Task: estimate the SevenNet-l3i5 (machine-learned potential) result for rhombohedral Hg3Al2S6 (R3, No. 146).
Answer: c44 13.36 GPa, νH 0.319, polycrystalline longitudinal elastic wave velocity vl 3.314 km/s, transverse sound velocity vt of the polycrystalline aggregate 1.708 km/s and Debye temperature from elastic constants 193.4 K

Q: What does SevenNet-l3i5 (machine-learned potential) give for tetragonal Cd4CF4 (I4/mmm, No. 139)?
A: The c44 is 15.04 GPa, the νH is 0.383, the polycrystalline longitudinal elastic wave velocity vl is 3.963 km/s, the transverse sound velocity vt of the polycrystalline aggregate is 1.726 km/s and the Debye temperature from elastic constants is 239.2 K.

Task: estimate the PET-MAD-S 1.6 (machine-learned potential) result for Li2Ca4AgCd (R-3m).
Answer: c44 15.20 GPa

Task: estimate the PET-OMat-S (machine-learned potential) result for Pb4CdSe5 (I4/mmm).
Answer: c44 12.05 GPa and νH 0.277

Task: estimate the PBE result for trigonal ordered Cd0.5Hg0.5S0.5Se0.5 (P3m1, No. 156) (remark: doubtful).
Answer: c44 12.29 GPa, νH 0.363, polycrystalline longitudinal elastic wave velocity vl 3.260 km/s, transverse sound velocity vt of the polycrystalline aggregate 1.513 km/s and Debye temperature from elastic constants 166.2 K

Q: What does GFN1-xTB (tight binding) give for BAs (P63/mmc)?
A: The c44 is 3.59 GPa and the νH is 0.278.
In the lab, BAs (cubic, F-43m) shows a Poisson's ratio of 0.22.

Task: estimate the PET-OMat-S (machine-learned potential) result for Ta2NbC3 (P-6).
Answer: c44 122.4 GPa

Task: estimate the MACE-MPA-0 (machine-learned potential) result for Sc3YIn2Ga3P9 (P31m).
Answer: c44 32.08 GPa

Task: estimate the PET-OMAD-S (machine-learned potential) result for trigonal Cu2ZrN2 (P-3m1, No. 164).
Answer: c44 85.92 GPa, νH 0.315, polycrystalline longitudinal elastic wave velocity vl 6.051 km/s, transverse sound velocity vt of the polycrystalline aggregate 3.147 km/s and Debye temperature from elastic constants 474.9 K

Task: estimate the PET-MAD-S 1.6 (machine-learned potential) result for rhombohedral Hf3W3Sb2 (R32, No. 155).
Answer: c44 89.43 GPa

Q: What does MACE-MPA-0 (machine-learned potential) give for tetragonal Ba2RuSnO6 (P4/mmm, No. 123)?
A: The c44 is 78.01 GPa, the νH is 0.278, the polycrystalline longitudinal elastic wave velocity vl is 5.884 km/s, the transverse sound velocity vt of the polycrystalline aggregate is 3.265 km/s and the Debye temperature from elastic constants is 448.0 K.

Task: estimate the PET-MAD-S 1.6 (machine-learned potential) result for MgHgZn3S5 (R3m).
Answer: c44 20.93 GPa, νH 0.334, polycrystalline longitudinal elastic wave velocity vl 4.690 km/s, transverse sound velocity vt of the polycrystalline aggregate 2.344 km/s and Debye temperature from elastic constants 282.0 K

Q: What does PET-OMAD-S (machine-learned potential) give for Pb3CGe2 (I-4m2)?
A: The c44 is 22.54 GPa.

Task: estimate the PET-MAD-S 1.6 (machine-learned potential) result for tetragonal TaNbN (P4/nmm, No. 129).
Answer: c44 107.6 GPa

Q: What does PET-MAD-S 1.6+D3(BJ) (machine-learned potential) give for tetragonal ordered AgIn0.5Ga0.5Te2 (I-4, No. 82)?
A: The c44 is 18.86 GPa, the νH is 0.365, the polycrystalline longitudinal elastic wave velocity vl is 3.251 km/s, the transverse sound velocity vt of the polycrystalline aggregate is 1.500 km/s and the Debye temperature from elastic constants is 158.9 K.

Q: What does MACE-MPA-0 (machine-learned potential) give for V4ZnPbC2 (P-6m2)?
A: The c44 is 57.44 GPa.

Q: What does PET-OMAD-S (machine-learned potential) give for hexagonal YGaSn (P-62m, No. 189)?
A: The c44 is 32.06 GPa.

Task: estimate the MACE-MPA-0 (machine-learned potential) result for tetragonal Cs2LiInI6 (P4/mmm, No. 123) (remark: doubtful: it relaxed to a cell whose proportions differ from the given one's by over 8%).
Answer: c44 3.44 GPa

Q: What does PET-OMat-S (machine-learned potential) give for rhombohedral GeO2 (R32, No. 155)?
A: The c44 is 24.95 GPa, the νH is 0.345, the polycrystalline longitudinal elastic wave velocity vl is 4.609 km/s, the transverse sound velocity vt of the polycrystalline aggregate is 2.242 km/s and the Debye temperature from elastic constants is 279.2 K.
In experiments on GeO2 (amorphous), the Poisson's ratio is 0.192 and the Debye temperature is 309 K (low-temperature limit). In experiments on GeO2 (rutile, P42/mnm), the longitudinal speed of sound is 8.56 km/s (298 K) and the transverse speed of sound is 4.902 km/s (293 K, Hill average of single-crystal elastic constants, ultrasonic pulse).

Q: What does MACE-MPA-0+D3(BJ) (machine-learned potential) give for trigonal Zr2TiS3Se3 (P3m1, No. 156)?
A: The c44 is 8.28 GPa.

Q: What does CHGNet 0.3.0 (machine-learned potential) give for rhombohedral Li2BiNbO6 (R3, No. 146)?
A: The c44 is 63.34 GPa, the νH is 0.264, the polycrystalline longitudinal elastic wave velocity vl is 5.322 km/s, the transverse sound velocity vt of the polycrystalline aggregate is 3.014 km/s and the Debye temperature from elastic constants is 440.1 K.

Task: estimate the Stillinger-Weber (force field) result for trigonal Cd5HgS3Se3 (P3m1, No. 156).
Answer: c44 30.22 GPa, νH 0.258, polycrystalline longitudinal elastic wave velocity vl 4.194 km/s, transverse sound velocity vt of the polycrystalline aggregate 2.396 km/s and Debye temperature from elastic constants 266.5 K

Q: What does EAM (force field) give for rhombohedral AuPd4 (R-3m, No. 166)?
A: The c44 is 37.41 GPa, the νH is 0.393, the polycrystalline longitudinal elastic wave velocity vl is 4.210 km/s, the transverse sound velocity vt of the polycrystalline aggregate is 1.765 km/s and the Debye temperature from elastic constants is 240.0 K.

Q: What does SevenNet-0+D3(BJ) (machine-learned potential) give for In4AlP5 (R3m)?
A: The c44 is 24.51 GPa, the νH is 0.321, the Vickers hardness HV from an empirical formula is 4.150 GPa, the polycrystalline longitudinal elastic wave velocity vl is 4.880 km/s, the transverse sound velocity vt of the polycrystalline aggregate is 2.508 km/s and the Debye temperature from elastic constants is 288.4 K.